First-principles data

At the r2SCAN+U level, MgHf5V4F30 [R-3] shows a shear modulus of elasticity of 19.7 GPa and an elastic modulus of 33 GPa. According to r²SCAN, RbInGeTe4 [I-4] has a mass density of 4.57 g/cm3, a decomposition energy (negative if stable) of 31 meV atom⁻¹ and a crystal binding energy relative to isolated atoms of 2.81 eV/atom. According to r²SCAN, ThOs3Si2 [P6/mmm] has a V/N of 16.6 Å3/atom. At the r2SCAN+U level, the bismuth cobalt oxide BiCoO$_3$ [Pcca] shows a mass density of 7.59 g/cm3 and a decomposition energy (negative if stable) of 109 meV atom⁻¹. According to HSE, CdBiO$_2$Br [Cmcm] has a computed smallest direct gap of 3.13 eV. According to r²SCAN, the sodium iron oxide Na$_2$Fe$_5$O$_8$ [P$\bar{4}$] has an E$_f$ of -1.61 eV/atom. At the r²SCAN level, LuNd$_4$Li$_5$Se$_2$S$_8$ [P$\bar{1}$] shows a mass density of 4.48 g/cm3 and a decomposition energy (negative if stable) of 23 meV atom⁻¹. According to r2SCANh, orthorhombic SnSrO$_3$ [Pnma] has a computed E$_g$ of 3.55 eV. Measurements on SnSrO3 (Pnma) find a band gap of 4.0 eV (approximate value).